{"formula": "borophosphosilicate glass with three B and two P to 14 Si (modelled as Si28B6P4O75)", "case": "reaction B-O + NH3 → B-NH2 + H-O of one molecule with one B-O bond, at one 1.35 Å bond picked as typical, with the attacked B bonded to 3 O, and the leaving O to 1 B and 1 Si at an angle of 149° to the bond", "xc": "transition-state theory on r²SCAN+rVV10", "remark": "not checked against measurements; the glass is a bond-switching model; other bonds change too; no tunnelling or back reaction", "log10 of the rate per bond in s⁻¹ (in equilibrium with the gas at 1 bar, 400 °C)": -2.5, "log10 of the rate per bond in s⁻¹ (in equilibrium with the gas at 1 bar, 900 °C)": 0.7}
{"formula": "an isolated pair of neutral Te and Bi atoms", "case": "lowest electronic state found, relative to the separate atoms", "xc": "scalar-relativistic Hartree-Fock", "remark": "not checked against measurements", "interaction energy (0.4 Å apart) [eV]": 9224.7, "interaction energy (0.45 Å apart) [eV]": 6503.0, "interaction energy (0.5 Å apart) [eV]": 4747.6, "interaction energy (0.6 Å apart) [eV]": 2691.3, "interaction energy (0.7 Å apart) [eV]": 1580.3, "interaction energy (0.8 Å apart) [eV]": 972.0}
{"formula": "isolated neutral Pd–W atom pair", "case": "energy: CM frame, scattering: classical, potential: repulsive part, state: lowest found", "xc": "scalar-relativistic LDA", "remark": "not checked against measurements", "momentum-transfer cross section (at 100 eV) [Å²]": 4.85, "momentum-transfer cross section (at 300 eV) [Å²]": 3.28, "momentum-transfer cross section (at 1000 eV) [Å²]": 1.96, "momentum-transfer cross section (at 3000 eV) [Å²]": 1.12}
{"formula": "underdense amorphous InGaZnO4 of density 5.24 g/cm³", "case": "Ga atom (bonded to 4 O; 3.96 Å from the defect) at interstitial H (charge -1; as H on metal; nearest metals In at 1.7 Å, Ga at 3.1 Å, Ga at 3.5 Å, Zn at 3.7 Å and Ga at 3.7 Å)", "xc": "r2SCAN meta-GGA", "remark": "not checked against measurements; a learned potential made the glass; usually not the lowest form at this charge; without the cell's charged background, about 0.2 eV higher per unit of positive charge; with the core hole its sign may differ", "initial-state Ga 1s binding-energy shift (relative to its element's mean in the defect-free film) [eV]": -0.39, "initial-state Ga 1s binding-energy shift (relative to the same atom without the defect) [eV]": -0.05}
{"formula": "otherwise H-terminated Si(110)", "case": "reaction Si2H5* → SiH* + SiH4(g) (elimination from an adsorbed fragment; the group's SiH3 leaves with one of its own H atoms) at two bonded surface atoms (Si-Si2H5 and Si-H), lateral cell area of 1.25 nm²", "xc": "ωB97M-V//r²SCAN+rVV10", "remark": "not checked against measurements; no saddle was found", "activation barrier [eV]": 2.22}
{"formula": "gaseous Si(tBu)4", "xc": "PBE0-D3(BJ)", "dipole moment [D]": 0.00, "HOMO energy [eV]": -7.25, "calculated HOMO-LUMO gap [eV]": 7.04, "zero-point energy [kJ/mol]": 1292.1, "standard entropy at 298 K [J/(mol K)]": 601, "harmonic wavenumber of the strongest infrared band [cm-1]": 3026}
{"formula": "amorphous In-Ga-Zn oxide (In:Ga:Zn = 2:1:2)", "case": "Ga atom (bonded to 5 O; 2.75 Å from the defect) at an O vacancy holding one H (charge -1; as H on metal; the missing O was bonded to 1 In, 1 Ga and 2 Zn; nearest metals Ga at 1.5 Å, In at 1.9 Å, Zn at 2.2 Å, In at 3.0 Å and In at 3.6 Å)", "xc": "LAK on r²SCAN geometries", "remark": "such values missed their lab check; a learned potential made the glass; metals trap two of the electrons, and in HSE06 such forms are almost never as stable as charge +1", "quadrupole coupling C_Q of ⁷¹Ga [MHz]": 23.6}
{"formula": "gallium nitride", "case": "iridium substitutional on gallium (Ir_Ga)", "xc": "HSE06 hybrid DFT", "remark": "spin-orbit coupling matters here, and is left out; less sure for a partly filled d or f shell; the host's gap may be too narrow", "transition level above valence band (+2/+1) [eV]": 1.36, "transition level below conduction band (+2/+1) [eV]": 1.85, "transition level above valence band (+1/0) [eV]": 1.92, "transition level below conduction band (+1/0) [eV]": 1.29, "transition level above valence band (0/-1) [eV]": 2.56, "transition level below conduction band (0/-1) [eV]": 0.65}
{"formula": "a-SiO2 (4.1 OH/nm²)", "case": "methoxytrimethylsilane adsorbed, 1.45 nm² supercell, gas pressure 10 Pa", "xc": "transition-state theory on rev-vdW-DF2//r²SCAN+rVV10", "remark": "not checked against measurements; one patch of a glass that a learned potential made; the slab has a lower form", "log10 of the equilibrium fractional coverage by the intact molecule, ignoring reactions (250 °C)": -5.4}
{"formula": "beta-silicon nitride", "case": "gold substitutional on silicon (Au_Si), μ_tot(q = +1) = 2 μB, μ_tot(q = 0) = 1 μB", "xc": "HSE06 + one-dimensional multiphonon theory", "remark": "the spin is unsure; such values missed their lab check badly, and real capture can be far faster", "direct multiphonon capture cross-section at 300 K (hole capture at charge 0) [cm²]": 5e-15, "direct multiphonon capture cross-section at 150 K (hole capture at charge 0) [cm²]": 7.4e-15, "direct multiphonon capture cross-section at 450 K (hole capture at charge 0) [cm²]": 3.7e-15, "direct multiphonon capture coefficient at 300 K (hole capture at charge 0) [cm³/s]": 5.7e-08, "activation energy of the capture cross-section near 300 K (hole capture at charge 0) [eV]": -0.02}
{"formula": "gas-phase dissociative electron attachment e⁻ + TaMe3 → TaMe2⁻ + CH3", "xc": "r²SCAN-D4//ωB97X-D3(BJ)", "remark": "not checked against measurements; a ground state's spin is unsure", "thermochemical threshold energy at 0 K [eV]": 2.70}
{"formula": "RhAl", "sg": "Pm-3m", "case": "Rh-Al divacancy", "xc": "r2SCAN meta-GGA", "remark": "not checked against measurements", "binding energy (positive if they attract) (Al vacancy and Rh vacancy) [eV]": -0.21}